Within r²SCAN, a regular Al atom (as a self-trapping site) near the interface of amorphous Al2O3 on amorphous InGaZn4O7 (layer: amorphous Al2O3, distance from interface 2: 3.7 Å, bonded atoms: 4 O) (remark: one site in one model; shallow levels aren't counted) is found to have a charge state stable throughout the band gap of amorphous InGaZn4O7 of 0.00 e.
Within HSE06, Zn_i point defect near the interface of a-HfO2 on a-InGaZn4O7 (7.1 Å into the amorphous InGaZn4O7 from interface 2, bonded to 4 O + 1 Zn at charge +2) (remark: one site in one model; shallow levels aren't counted) is found to have a charge state stable throughout the band gap of amorphous InGaZn4O7 of 2 e.